Simulation summary

formula	space group	case	functional	result
Tl2Hg3S4	C2	-	r2SCAN+rVV10	magnetic moment per atom 0.00 Bohr magnetons per atom
rhombohedral FeCrB2O6	R-3	transition: Curie	r2SCAN disordered spins	mean-field estimate of the Curie point from a disordered-spin calculation 363 K
monoclinic S4Cl8O4	C2	-	PBE+D3	volume 24.2 Å3/atom
orthorhombic BaP2N4	Imm2	-	DD-r2SCANH with spin-orbit coupling	minimum direct energy gap less the fundamental gap with the dielectric-dependent hybrid DD-r²SCANH 0.17 eV
NaCrH4	P21/c	-	r2SCAN meta-GGA	volume 9.6 Å3/atom
orthorhombic CoTaP	Pnma	-	DFT (PBE)	formation enthalpy -0.83 eV/atom
cubic Co3Nb3N	Fd-3m	-	DFT (PBEsol)	magnetic moment per atom 0.14 Bohr magnetons per atom
cubic Ti3SiC	Pm-3m	-	r2SCAN meta-GGA	magnetic moment per atom 0.00 Bohr magnetons per atom